DFT results

elemental sulfur (space group #67) by HSE06+D3 → electron effective mass 0.32 mₑ
BiTiCaNaO6 (space group #216) by MACE-MPA-0 (machine-learned potential) → ΔEf -2.1 eV/atom
AlCuTi4 (space group #123), +1.5% equibiaxial strain in (110), other strain components zero by r²SCAN → density of states within about 0.2 eV of the Fermi energy 0.839 states/eV per atom, strain energy per atom 5.711 meV atom⁻¹, ⟨σ∥⟩ (tension positive) 3.950 GPa
C6H4N2O4 (space group #14) by SCAN+rVV10 → electron effective mass 2.88 mₑ